{"compound": "Au5 Cu7", "space_group": "C2/m", "method": "BEEF-vdW", "density of electronic states g(E) within roughly 0.4 eV on either side of the Fermi level [states/eV per atom]": 0.279}
{"compound": "La3YSi4", "space_group": "Amm2", "method": "r2SCAN meta-GGA", "formation energy per atom [eV atom⁻¹]": -0.82}
{"compound": "hexagonal WC", "space_group": "P-6m2", "system": "Ti_W, sublattice concentration 1/18", "method": "vdW-DF2", "density of electronic states g(E) within roughly 0.4 eV on either side of the Fermi level [states/eV per atom]": 0.261}
{"compound": "2H-NbS2", "method": "PBEsol+DMFT", "long-time d-shell moment in the paramagnet (maximum over sites) [μ_B]": 0.265, "highest instantaneous on-site magnetic moment of the d electrons [μ_B]": 1.694}
{"compound": "Al3 Ca2 Rh1", "space_group": "P63/mmc", "method": "DFT (PBEsol)", "remark": "without LO-TO splitting", "highest-frequency Γ mode without LO–TO splitting [cm⁻¹]": 381}
{"compound": "Zr2TiPdTe8", "space_group": "Pm", "system": "sheet, 1 layer", "method": "rVV10", "formation energy per atom [eV atom⁻¹]": -0.49}
{"compound": "Hf3TiIr2Al16", "space_group": "I4mm", "method": "PET-OMat-S (machine-learned potential)", "formation energy per atom [eV atom⁻¹]": -0.50}
{"compound": "Ba2 Cu1 O3", "space_group": "Immm", "system": "(100) surface plane, t_film = 7.5 Å", "method": "r²SCAN+rVV10", "density of electronic states g(E) within roughly 0.2 eV on either side of the Fermi level [states/eV per atom]": 0.240}